DFT results

A15 Mo3Al in Pm-3n, cubic; HSE06+D3; volume 14.3 Å³/atom